Computed values

rhombohedral ordered Cd<sub>0.75</sub>Mg<sub>0.25</sub>S<sub>0.5</sub>Se<sub>0.5</sub> (space group No. 160)
functional: PBEsol
V/N: 25.8 Å^3/atom